Simulation summary

We ran r2SCAN+rVV10 on BaAuI6 (space group P-1) and found that its N(EF) is 0.14 per eV per atom.